non-crystalline InGaZnO4 formed by cooling at 270 kelvin per picosecond, O atom (bonded to 1 In and 3 Ga; to 1 In and 2 Ga without the defect; 3.15 Å from the defect) at an O vacancy (charge +2; the missing O was bonded to 1 In, 2 Ga and 1 Zn; nearest metals Ga at 2.1 Å, In at 2.2 Å, Ga at 2.3 Å, Zn at 2.4 Å and Ga at 3.6 Å) by DFT-r2SCAN (remark: such values missed their lab check; a learned potential made the glass; the sign means little, as η is near 1) → ¹⁷O NMR quadrupolar coupling parameter C_Q -2.56 MHz, quadrupolar asymmetry parameter η_Q 0.91